{"formula": "Ta₅Si₃N", "sg": "P6₃/mcm, no. 193", "case": "vanadium-for-Ta substitution (17-fold site), 5% V-doped", "xc": "SCAN+rVV10", "electronic DOS in a window of about ±0.4 eV centered on the Fermi energy [states/eV per atom]": 0.373}
{"formula": "VB", "sg": "Pnma", "xc": "SCAN+rVV10", "remark": "doubtful: the cell isn't fully relaxed", "E_f [eV atom⁻¹]": -0.88, "observed": "VB (Cmcm): formation enthalpy = -138.49 kJ/mol (298 K)"}
{"formula": "Ag₂HgGeSSe₃", "sg": "Cm, no. 8", "case": "Ga_Ge center, 1 out of 4", "xc": "DFT-r2SCAN", "lattice constant a [Å]": 8.194, "lattice parameter b [Å]": 8.294, "cell length c [Å]": 7.265, "mean distance between the dopant and its 4 nearest neighbours [Å]": 2.383, "atomic volume change ΔΩ/Ω_0 [%]": -0.130}
{"formula": "Be₂Ge₂PAs₃", "sg": "C2, no. 5", "case": "Pb_Ge center, 1 out of 8", "xc": "r2SCAN+rVV10", "substitution energy [eV]": 1.01}
{"formula": "La4PoTe3", "sg": "Pm-3m", "case": "Bi substituting for Po, 1 in 4", "xc": "DFT-PBEsol", "electronic DOS in a window of about ±0.4 eV centered on the Fermi energy [states/eV per atom]": 0.689}
{"formula": "La₅CSe₄", "sg": "I4, no. 79", "case": "S_Se center, 1 out of 12", "xc": "DFT-r2SCAN", "substitution energy [eV]": -0.36}
{"formula": "RaAg2SnSe4", "sg": "I222", "case": "neutral Ra vacancy, 32-atom cell, from the pure elements", "xc": "TM", "remark": "doubtful: it includes the strain energy of another functional's geometry", "formation enthalpy [eV]": 5.93}
{"formula": "V₂MoPd", "sg": "P4/mmm, no. 123", "case": "(110)-oriented surface, 4.3 Å thick film", "xc": "HSE12s+SOC", "remark": "doubtful: it includes the strain energy of another functional's geometry", "surface energy σ [J m-2]": 2.04}
{"formula": "LiInSe₂", "sg": "R-3m, no. 166", "xc": "DFT-r2SCAN", "E_f [eV atom⁻¹]": -0.99}
{"formula": "V₄Fe₄Ir₅", "sg": "I4/m, no. 87", "case": "(100)-oriented surface, 14.1 Å thick film", "xc": "DFT-PBEsol", "remark": "doubtful", "workfunction [eV]": 4.48}
{"formula": "MoW₃O₈F₈", "sg": "Imm2, no. 44", "xc": "rev-vdW-DF2", "remark": "doubtful", "directionally averaged hole effective mass (harmonic mean) [m_e]": 1.750}
{"formula": "MoSTe", "sg": "P3m1, no. 156", "case": "Se_S center (site 1 of 3), 1 out of 12", "xc": "r2SCAN+D3(BJ)", "substitution energy [eV]": 0.31}
{"formula": "SrCaNI", "sg": "P-6m2", "case": "neutral N vacancy, 32-atom cell", "xc": "vdW-DF-cx", "remark": "doubtful: a missing or small moment may come from starting with too little spin, or none", "M_tot per cell [μ_B]": 0.000, "largest atomic spin magnetic moment [μ_B]": 0.000}
{"formula": "thortveitite-type Sc₂Si₂O₇", "case": "C_Si center, 1 out of 6", "xc": "DFT-HSE06", "theoretical width of the largest electronic gap close to E_F [eV]": 5.996, "theoretical electronic gap between occupied and empty levels [eV]": 5.996}
{"formula": "delafossite ScCuO₂", "sg": "R-3m, no. 166", "case": "Ta_Cu center, 1 out of 7", "xc": "DFT-PBEsol", "M_tot per cell [μ_B]": 2, "largest atomic spin magnetic moment [μ_B]": 0.461}
{"formula": "Pt₄Sn", "sg": "I4/m, no. 87", "case": "(100)-oriented surface, 9.4 Å thick film", "xc": "DFT-PBEsol", "theoretical band gap [eV]": 0.00}